Simulation summary

Task: estimate the DFT-PBEsol result for Ag3AuCd2O8 [P-1].
Answer: average electron effective mass 3.14 mₑ

Task: estimate the DFT (r2SCAN) result for YMn₃AlGa₃O₁₂ [#148] (remark: not the ground state; doubtful).
Answer: average electron effective mass 7.29 mₑ

Q: What does HSEsol give for Li2InGaS4 [I-4]?
A: The average electron effective mass is 0.32 mₑ.

Q: What does mBEEF give for CsRbSr2Cl6 [Cmmm]?
A: The average electron effective mass is 0.48 mₑ.

Task: estimate the SCAN+rVV10 result for AgHg₃BiO₆ [#167].
Answer: average electron effective mass 0.63 mₑ

Q: What does DFT (r2SCAN) give for Ba₂LaFeO₆ [#225] (remark: not the ground state)?
A: The average electron effective mass is 1.16 mₑ.

Task: estimate the GLLB-SC result for Bi₄STe₂Se₃ [#8].
Answer: average electron effective mass 0.18 mₑ

Q: What does DFT (r2SCAN) give for Cs3Tl2GaO6 [C2/m]?
A: The average electron effective mass is 0.31 mₑ.

Task: estimate the hybrid DFT (HSE06) result for Pb2GeBr6 [P-31m].
Answer: average electron effective mass 0.39 mₑ

Task: estimate the r2SCAN+rVV10 result for a sheet of CaSb₂O₄ [#12] (1 layer) (remark: doubtful).
Answer: average electron effective mass 1.35 mₑ

Task: estimate the HISS+SOC result for a sheet of HfSeHBr [#160] (1 layer).
Answer: average electron effective mass 1.31 mₑ

Task: estimate the r2SCAN+D3(BJ) result for SbSe₂ [#12].
Answer: average electron effective mass 0.24 mₑ

Task: estimate the DFT (r2SCAN) result for MnSn₄Se₅ [#79].
Answer: average electron effective mass 0.24 mₑ

Task: estimate the DFT (LDA) result for Ba₂SiO₂S₂ [#11].
Answer: average electron effective mass 0.80 mₑ

Task: estimate the rVV10 result for Ca₂CdI₆ [#12].
Answer: average electron effective mass 0.31 mₑ

Q: What does MS1 give for SnPbHgO2Cl2 [Cm]?
A: The average electron effective mass is 0.60 mₑ.